First-principles data

| compound | space group | case | experimental value | functional | remark | calculated bandgap energy [eV] |
|---|---|---|---|---|---|---|
| Al3GaS4Se4Sr2 | Pm | - | - | HSE06 | - | 4.10 |
| Cu2GaInSe4 | I-4 | - | - | MS-B86bl | doubtful: the gap is so narrow that the bands may be crossed or inverted | 0.14 |
| In2GaBi3 | Cm | - | - | HSE06 | - | 0.00 |
| GaIn4P4Sb | Imm2 | P = 4.5 GPa | - | GW (G0W0 from r2SCAN) | - | 1.16 |
| ZrSn2O6 | P-31m | on the lattice of ZrGe2O6 | - | r²SCAN | - | 5.48 |
| AgCuGeHgS3Te | P1 | - | - | HSE06 | - | 0.86 |
| Al5Nb | Cm | - | - | HSE06 | - | 0.00 |
| CSc3 | R-3c | lattice fixed to that of Sc3O | - | LDA | - | 0.00 |
| SrSiO3 | Pm-3m | - | - | r²SCAN | - | 3.77 |
| SeSnTe | P-3m1 | -3% isotropic strain within the (0001) plane | - | HSE06 | - | 0.00 |
| PtTe5 | P2/m | under +2.25% shear between [010] and [100] | - | HSE06 | - | 0.00 |
| Mg2Pb2SnS5 | R3m | -2.4% uniaxial strain along [0001] | - | HISS | - | 1.08 |
| C5H3ClN2O2 | P1 | at 4 GPa | - | DSH | - | 4.58 |
| Ge3N4 | P31c | +2.4% uniaxial strain along [11-20] | - | HSE06 | - | 3.58 |
| CdPSbSi | I212121 | lattice fixed to that of CdSiPAs | - | HSE06 | - | 1.07 |
| AlCu2Pt | I-4m2 | lattice fixed to that of PtNi2Al | - | PBEsol | - | 0.00 |
| CaHSbZn | R-3m | - | - | DD-r2SCANH | - | 1.14 |
| Cu2InLaO4 | P-3m1 | - | - | HSE06 | - | 1.61 |
| CoNiCu10 | C2/m | - | - | LDA | - | 0.00 |
| LaCoAl5 | P4/mmm | - | - | HSE12s+SOC | - | 0.00 |
| Sc2ZnSnO6 | R3 | -1% uniaxial strain along [0001] | - | PBEsol | - | 3.07 |
| CuPdSr2 | R3m | -3% isotropic strain within the (11-20) plane | - | r2SCAN+SOC | - | 0.00 |
| PtSnS | Pca21 | - | - | HSE06 | - | 1.01 |
| 3C-AlN | - | ε_[110] = -1%, uniaxial | unstrained AlN (zincblende, F-43m): band gap 5.4 eV (indirect) | GW (G0W0 from HSE06) | - | 5.29 |
| AlBCu2Se4 | I-4 | uniaxially strained by +3% along [001], zero transverse strain | - | HSE06 | - | 2.48 |
| AlCaCl6In | P312 | - | - | r2SCAN+rVV10 | - | 3.66 |
| Au7Ni | Fm-3m | - | - | MN12-SX | - | 0.00 |
| BaCu2In | Pmma | - | - | HSE12s | - | 0.00 |
| PdW8 | I4/mmm | - | - | HSE06 | - | 0.00 |
| Se | C2/m | - | Se (trigonal, P3121): band gap 1.87 eV | r2SCAN+D3(BJ) | - | 0.69 |
| Sb2S2Te | R-3m | - | - | HSE06+D3(BJ) | - | 1.11 |
| AuSiSr2 | Amm2 | - | - | HSE06 | - | 0.00 |